Task: estimate the vdW-DF result for CrSi (P2_13) (+3% biaxial strain in the (110) plane).
Answer: calculated band gap 0.00 eV
In experiments on unstrained CrSi (P213), the band gap is 0 eV (metallic, no gap).

Q: What does r2SCAN+rVV10 give for C10H6Cl2AuI4N2 (P-1) (-3% biaxial strain in the (001) plane, other dimensions held)?
A: The calculated band gap is 0.00 eV.

Q: What does rVV10 give for C6H8N2O2 (P2_1/c) (at 6 GPa)?
A: The calculated band gap is 1.83 eV.

Task: estimate the B1WC result for BaZrTi2O7 (C2).
Answer: calculated band gap 5.30 eV